compound & space group & theory & result \\
\hline
LiZr$_2$N$_3$ & Immm & DFT-r2SCAN & minimum lithium–nitrogen bond distance d$_{min}$ 2.18 Å; minimum zirconium–nitrogen bond distance d$_{min}$ 2.19 Å \\
La$_5$Co$_2$ & C2/c & DFT-r2SCAN & minimum lanthanum–cobalt bond distance d$_{min}$ 2.34 Å \\
CsK2LaI6 & R3 & r²SCAN+rVV10 & minimum lanthanum–iodine bond distance d$_{min}$ 3.19 Å; minimum potassium–iodine bond distance d$_{min}$ 3.41 Å; minimum cesium–iodine bond distance d$_{min}$ 3.72 Å \\
Ca2Au9Bi & R-3m & DFT-r2SCAN & minimum Au–Au interatomic distance 2.76 Å; minimum calcium–gold bond distance d$_{min}$ 3.13 Å; minimum gold–bismuth bond distance d$_{min}$ 3.26 Å \\
C$_9$H$_7$FO$_2$S & P$\bar{1}$ & r²SCAN+rVV10 & minimum carbon–hydrogen bond distance d$_{min}$ 1.07 Å; minimum C–C interatomic distance 1.20 Å; minimum carbon–fluorine bond distance d$_{min}$ 1.34 Å; minimum oxygen–sulfur bond distance d$_{min}$ 1.45 Å \\
La$_3$CBi & Cmmm & r²SCAN+rVV10 & minimum lanthanum–carbon bond distance d$_{min}$ 2.53 Å; minimum lanthanum–bismuth bond distance d$_{min}$ 3.52 Å \\
Ba$_5$Cu$_2$S$_6$ & Pbam & r²SCAN+rVV10 & minimum copper–sulfur bond distance d$_{min}$ 2.25 Å; minimum barium–sulfur bond distance d$_{min}$ 3.07 Å \\
La$_2$FeNiGe$_4$ & Amm2 & DFT-r2SCAN & minimum nickel–germanium bond distance d$_{min}$ 2.34 Å; minimum iron–germanium bond distance d$_{min}$ 2.39 Å; minimum lanthanum–germanium bond distance d$_{min}$ 3.19 Å \\
TbV$_4$Fe$_8$ & I4/mmm & DFT-r2SCAN & minimum Fe–Fe interatomic distance 2.37 Å; minimum V–V interatomic distance 2.45 Å; minimum terbium–iron bond distance d$_{min}$ 3.08 Å \\
AgBrCl$_6$ & P$\bar{1}$ & r²SCAN+rVV10 & minimum Cl–Cl interatomic distance 2.05 Å; minimum bromine–chlorine bond distance d$_{min}$ 2.37 Å; minimum silver–chlorine bond distance d$_{min}$ 2.56 Å \\
Cs2Au2GeS4 & Fddd & r²SCAN+rVV10 & minimum germanium–sulfur bond distance d$_{min}$ 2.25 Å; minimum gold–sulfur bond distance d$_{min}$ 2.31 Å; minimum cesium–sulfur bond distance d$_{min}$ 3.50 Å \\
La$_2$Mg$_4$CoIr & Amm2 & DFT-r2SCAN & minimum magnesium–iridium bond distance d$_{min}$ 2.76 Å; minimum magnesium–cobalt bond distance d$_{min}$ 2.78 Å; minimum lanthanum–cobalt bond distance d$_{min}$ 2.94 Å; minimum lanthanum–iridium bond distance d$_{min}$ 2.99 Å \\